{"compound": "Bi2GeO5", "space_group": "Cm", "method": "r2SCAN", "largest longitudinal piezoelectric stress constant [C m⁻²]": 1.56, "longitudinal d_max [pC/N]": 76.8, "largest piezoelectric shear constant d [pC/N]": 185, "magnitude of the hydrostatic piezoelectric strain constant [pC/N]": 23.9, "piezoelectric voltage constant g_33 maximized over crystal orientation [mV m/N]": 409, "(k_t²)_max [%]": 29.1}
{"compound": "Li3PS4", "space_group": "Pmn21", "method": "r2SCAN", "largest longitudinal piezoelectric stress constant [C m⁻²]": 0.29, "longitudinal d_max [pC/N]": 8.4, "largest piezoelectric shear constant d [pC/N]": 12.6, "magnitude of the hydrostatic piezoelectric strain constant [pC/N]": 1.1, "piezoelectric voltage constant g_33 maximized over crystal orientation [mV m/N]": 139, "(k_t²)_max [%]": 2.4}
{"compound": "YScO3", "space_group": "P63cm", "method": "r2SCAN", "largest longitudinal piezoelectric stress constant [C m⁻²]": 0.38, "longitudinal d_max [pC/N]": 1.5, "largest piezoelectric shear constant d [pC/N]": 1.3, "magnitude of the hydrostatic piezoelectric strain constant [pC/N]": 1.1, "piezoelectric voltage constant g_33 maximized over crystal orientation [mV m/N]": 8.7, "(k_t²)_max [%]": 0.3}
{"compound": "CdSb2", "space_group": "No. 98", "method": "r2SCAN+rVV10 and r2SCAN", "largest longitudinal piezoelectric stress constant [C m⁻²]": 0.00, "longitudinal d_max [pC/N]": 0.0, "largest piezoelectric shear constant d [pC/N]": 6.4, "magnitude of the hydrostatic piezoelectric strain constant [pC/N]": 0.0, "piezoelectric voltage constant g_33 maximized over crystal orientation [mV m/N]": 0.0, "(k_t²)_max [%]": 0.0}